Relaxed structures from a DFT study of one impact of a neutral 50 eV Ar atom on β-Si3N4(0001) with 6.0 OH and 6.0 NH per nm²; incident along the normal, on a line that passes 1.51 Å from H 1.1 Å above the top and 0.44 Å from H 0.5 Å above the top

They can include metastable forms, forms that only their symmetry keeps from distorting, and reference structures, such as a clean host or a free molecule. Many lattices were held, and may come from another functional. Learned potentials proposed many of the starting structures, and made any amorphous part.

A slab after an impact (36 H, 60 N, 9 O and 45 Si atoms), relaxed in r2SCAN with the first 60 atoms held:
150
Lattice="-6.5791 11.3953 0 -13.1581 0 0 0 0 22.3" pbc="T T F"
H -2.251 0.976 2
H -6.299 1.361 2
H -11.187 1.461 2
H -8.83 4.775 2
H -12.878 5.159 2
H -4.608 5.26 2
H -15.409 8.573 2
H -6.299 8.957 2
H -11.187 9.058 2
H -8.612 1.866 2.36
H -13.816 2.727 2.36
H -3.89 3.005 2.359
H -15.191 5.664 2.36
H -7.236 6.525 2.36
H -10.469 6.803 2.359
H -8.612 9.463 2.36
H -13.816 10.323 2.36
H -17.048 10.602 2.359
N -4.386 0 3.197
Si -2.672 0.212 3.197
Si -5.427 1.379 3.197
Si -11.638 2.207 3.197
N -13.362 2.392 3.197
N -8.549 2.426 3.197
N -4.406 2.779 3.197
N -10.965 3.798 3.197
Si -9.251 4.011 3.197
Si -12.006 5.177 3.197
Si -5.059 6.006 3.197
N -15.128 6.225 3.197
N -6.782 6.191 3.197
N -10.985 6.577 3.197
N -4.386 7.597 3.197
Si -15.83 7.809 3.197
Si -5.427 8.975 3.197
Si -11.638 9.804 3.197
N -13.362 9.989 3.197
N -8.549 10.023 3.197
N -17.564 10.375 3.197
N -8.772 0 4.649
N -2.173 1.02 4.649
N -11.188 1.372 4.649
N -6.376 1.406 4.649
Si -8.099 1.591 4.649
Si -14.31 2.42 4.649
Si -3.908 3.586 4.649
N -2.193 3.799 4.649
N -8.752 4.818 4.649
N -12.955 5.205 4.649
N -4.609 5.171 4.649
Si -14.678 5.389 4.649
Si -7.731 6.218 4.649
Si -10.487 7.384 4.649
N -8.772 7.597 4.649
N -15.331 8.617 4.649
N -11.188 8.969 4.649
N -6.376 9.003 4.649
Si -8.099 9.188 4.649
Si -14.31 10.017 4.649
Si -17.066 11.183 4.649
N -17.526 10.356 6.028
N -4.394 0.005 6.124
Si -2.67 0.193 6.1
Si -5.444 1.384 6.112
Si -11.656 2.209 6.095
N -13.383 2.397 6.103
N -8.564 2.384 6.118
N -4.425 2.802 6.109
N -10.962 3.796 6.126
Si -9.239 3.994 6.107
Si -11.985 5.194 6.095
Si -5.063 6.002 6.108
N -15.114 6.199 6.107
N -6.788 6.196 6.1
N -10.95 6.592 6.102
N -4.381 7.589 6.139
Si -15.818 7.787 6.113
Si -5.387 8.983 6.068
Si -11.658 9.806 6.101
N -13.399 9.987 6.121
N -8.544 10.005 6.106
N -11.243 1.356 7.541
N -12.925 5.223 7.549
Si -10.422 7.425 7.543
N -11.156 8.985 7.535
N -6.247 9.31 7.531
Si -17.255 11.117 7.534
N -2.157 0.976 7.562
N -6.422 1.337 7.555
Si -8.163 1.517 7.591
Si -14.32 2.386 7.571
Si -3.928 3.604 7.572
N -8.758 4.823 7.557
N -4.582 5.21 7.57
Si -14.647 5.351 7.556
Si -7.709 6.21 7.577
N -15.338 8.551 7.597
Si -8.003 9.261 7.602
Si -14.362 9.985 7.59
N -2.197 3.772 7.672
N -8.689 7.644 7.664
N -15.502 11.31 7.744
N -18.445 10.079 8.439
N -8.583 2.454 8.945
N -4.46 2.704 8.941
N -6.693 6.213 8.935
N -10.926 6.533 8.938
N -13.306 9.983 8.923
Si -2.683 0.222 9.04
Si -5.472 1.311 9.01
Si -11.612 2.189 9.014
N -13.322 2.404 8.987
Si -9.253 4.006 9.007
Si -11.974 5.166 9.002
N -15.129 6.174 8.989
Si -11.625 9.793 9
N -8.54 10.054 9.031
N -10.963 3.779 9.148
Si -5.021 6.028 9.056
Si -15.758 7.754 9.073
N -10.958 11.373 9.16
N -17.443 7.573 9.372
H -3.712 2.637 9.64
H -13.61 3.154 9.624
H -15.628 5.544 9.626
H -10.155 6.448 9.605
H -9.059 9.405 9.632
H -8.531 1.936 9.819
H -7.137 6.601 9.764
Si -18.246 9.031 9.788
H -13.807 9.859 9.802
H -1.316 1.456 10.202
H -4.826 4.202 10.242
H -13.686 5.791 10.204
H -11.333 7.996 10.204
O -2.226 1.106 10.339
O -11.096 1.321 10.308
O -8.795 4.888 10.328
O -4.538 5.133 10.343
O -12.923 5.183 10.335
O -11.152 8.955 10.327
H -7.19 9.382 10.284
H -11.496 0.448 10.445
O -6.42 1.36 10.356
O -15.114 8.566 10.359
O -6.493 8.744 10.561
H -17.365 9.823 10.699
H -6.1 0.758 11.045
H -9.297 4.645 11.12
H -15.754 8.764 11.06
